- Ac2NBr3 in Ibam: r2SCAN+rVV10 ΔHf -2.2 eV atom⁻¹
- hexagonal intermetallic Mg14MnZn in #187: r²SCAN ΔHf 0.0 eV atom⁻¹